Task: estimate the GFN1-xTB (tight binding) result for In4NPAs2 (R3m) (-1.5% uniaxial strain along [0001]).
Answer: volume 24.3 Å³/atom

Task: estimate the DFT-PBEsol result for NbWO5 (Amm2).
Answer: density 6.331 g/cm³, mean distance to the nearest neighbour 1.909 Å, lattice constant a 3.817 Å, lattice constant b 3.794 Å, lattice constant c 12.92 Å and mean distance from the Nb site to its 6 nearest neighbours 1.999 Å

Q: What does DFT-PBE give for Nb1 P2 Ta1 (Cm, #8)?
A: The shortest distance from Nb to its first shell of neighbours is 2.535 Å and the longest distance from Nb to its first shell of neighbours is 2.546 Å.

Task: estimate the optB88-vdW result for boron monophosphide (Fm-3m, #225).
Answer: density of states within about 0.2 eV of the Fermi level 0.381 states/eV per atom and mean Fermi velocity 11.15 10⁵ m/s